First-principles data

Compound  System  Method  Remark  Result
[Sn(SO4)2]2- (solvent: water)  distorted pyramidal, with the ion at the apex, singlet, ligand bound by 4 sulfuryl O; ligand, in any protonation state: sulfate  ωB97M-V/SMD//B3LYP-D4 with no outer waters  -  lowest Wiberg bond order from Sn to the ligand's sulfuryl O 0.27; highest Wiberg bond order from Sn to the ligand's sulfuryl O 0.41
hexagonal gallium mononitride  As(N)-B(Ga) associate, spin magnetic moments of 0 and 1 μB in charge states +2 and +1, respectively  HSE06 + one-dimensional multiphonon theory  one vibration describes it poorly; such values missed their lab check badly, and real capture can be far faster  hole capture cross section by direct multiphonon emission at room temperature for the defect in charge state +1 1.2e-16 cm²; hole capture cross section by direct multiphonon emission at 150 K for the defect in charge state +1 1.1e-17 cm²; hole capture cross section by direct multiphonon emission at 450 K for the defect in charge state +1 3.6e-16 cm²; hole trapping coefficient at room temperature via direct multiphonon emission, trap charge state +1 prior to capture 1.2e-09 cm³/s; local Arrhenius activation energy of the cross-section for capturing a hole at charge +1, near 300 K 0.08 eV
the third intermediate in the aqueous cleavage of the Si-N bond of Si(NH2)2(OH)-NHSiH3 (a cluster model of silicon nitride) by OH⁻  4 further explicit waters, etchant at 1 mol/L, associative path; at this point: adduct  B3LYP-D4/C-PCM  -  silicon–nitrogen separation along the bond to the leaving group 2.031 Å
amorphous multicomponent oxide with In, Ga and Zn cations in a mole ratio of 1:3:6  O atom (bonded to 1 Ga and 3 Zn at 1.84 to 2.12 Å), quenched sample no. 7, free of defects  r2SCAN with semicore states  such values missed their lab check; a learned potential made the glass  electric quadrupole coupling constant C_Q of the O-17 nucleus -2.24 MHz